Computed values

Compound, Symmetry, Theory, Bulk modulus [GPa]
Ba4SnSiSe8, Pm, PBEsol, 29
BaTl2S4, Cccm, PET-OMat-S (machine-learned potential), 26
Pb3Zn2Te5, C2/m, PET-OMAD-S (machine-learned potential), 41
Ca2AuMg, P4/mmm, PBEsol, 39
Mg4Zn2In, R-3m, PET-MAD-S 1.6 (machine-learned potential), 44
CuAgBi2O4, C2/m, PBEsol, 64
ZnC4H4Se3S, P1, PBEsol, 16
CrCu3Te4, P-43m, MACE-MPA-0 (machine-learned potential), 24
Ag2Pd3Sn2, R3m, PET-OMAD-S (machine-learned potential), 118
Nb3Zn, Pm-3n, BEEF-vdW, 157
NiCuBi2, P-3m1, HISS, 86
Ti2NiPtGe2, P-4m2, PBEsol, 163